DFT results

Within DFT (r2SCAN), Na on Zn's site next to S on O's site in wurtzite ZnO in P63mc (in its lowest form at each charge) (remark: not checked against measurements) is found to have an algebraically smallest eigenvalue of Pij, the elastic dipole tensor, in the +3 charge state with EF at the valence-band edge (positive if the crystal expands) of 23.2 eV, a second-largest principal value of the elastic dipole tensor Pij at q = +3 with the Fermi level at the valence band edge (positive sign for expansion) of 26.2 eV and a highest elastic dipole principal value for the defect with charge +3, Fermi level at the top of the valence band (expansion positive) of 28.4 eV.
Within DD-r2SCAN, an interstitial fluorine atom adjacent to substitutional aluminum on the silicon site in 4H-carborundum (minimum-energy configuration at every charge state) (remark: the pair may not be bound; not checked against measurements) is found to have an algebraically smallest eigenvalue of Pij, the elastic dipole tensor, in the -2 charge state with EF at the valence-band edge (positive if the crystal expands) of 14.7 eV, a second-largest principal value of the elastic dipole tensor Pij at q = -2 with the Fermi level at the valence band edge (positive sign for expansion) of 15.6 eV and a highest elastic dipole principal value for the defect with charge -2, Fermi level at the top of the valence band (expansion positive) of 25.2 eV.